Calculated properties

trigonal vanadium tin selenide (VSnSe4) (space group P-3m1) by r2SCAN+rVV10 => density of states within about 0.2 eV of the Fermi energy 0.412 states/eV per atom, spin polarization P close to the Fermi level 73.78 %, maximum spin magnetic moment on a single atom 1.424 μB